D03 Ta3W | r2SCAN meta-GGA | electronic density of states N(EF) with SO coupling 1.01 per eV per atom | cohesive energy per atom with spin-orbit coupling (SOC) 7.57 eV atom⁻¹
Mg4RhPdSi2 [P-6m2, hexagonal] | r2SCAN meta-GGA | enthalpy of formation -0.53 eV atom⁻¹
AgCu2SnSe4 [I-42m, tetragonal] | r2SCAN meta-GGA | enthalpy of formation -0.30 eV atom⁻¹
RbK2LaF6 [R3, rhombohedral] | r2SCAN shifted to the HSE06 gap | optical absorption edge at 1 μm⁻¹ (direct transitions only) 8.34 eV | theoretical energy difference ΔE (absorption onset minus band gap) 0.20 eV | optical absorption edge at 10 μm⁻¹ (direct transitions only) 9.08 eV | 589 nm absorption coefficient due to k-conserving transitions 0.00 per μm | ideal solar cell efficiency for a 0.5 μm thick absorber with direct absorption only 0.0 %
MnPtCuZn [F-43m, cubic] | r2SCAN meta-GGA | dNN(Mn–Cu) 2.62 Å | dNN(Mn–Pt) 2.62 Å | dNN(Pt–Zn) 2.62 Å
HfNb3Ru4 [Pmmm, orthorhombic] | r2SCAN meta-GGA | dNN(Nb–Ru) 2.70 Å | dNN(Hf–Ru) 2.74 Å
KCu2IBr2 [P2_1/m, monoclinic] | r2SCAN+rVV10 | theoretical energy band gap 2.32 eV
Rb2NpSe3 [C2/m] | r2SCAN+rVV10 | electron effective mass along b 16 m₀ | me* (2° from [100]) 40 m₀
3R-ZrCl2 [R3m] | r2SCAN+rVV10 | Pugh's ductility index (B/G) 1.58 | compressional wave velocity 4.20 km/s | transverse acoustic velocity 2.46 km/s | mean sound velocity vm 2.73 km/s | Debye temperature 292 K | lower limit of lattice thermal conductivity 0.66 W m⁻¹ K⁻¹
Pd6Pt2Sb [Immm, orthorhombic], 121Sb Mössbauer parameters | r2SCAN meta-GGA | Sb isomer shift δ (vs. InSb) 1.55 mm/s | eQV_zz(Sb) -2.17 mm/s | Sb-site Vzz 4.94 ×10²¹ V/m² | ηQ(Sb) 0.36
Y2CoNi3Si4 [P-4m2] | r2SCAN meta-GGA | electronic DOS at the Fermi energy 0.43 per eV per atom
Zr3IrPtAuZn3 [P-6, hexagonal] | r2SCAN meta-GGA | ε2^inter(3 eV) 13 | ε2^inter(5 eV) 10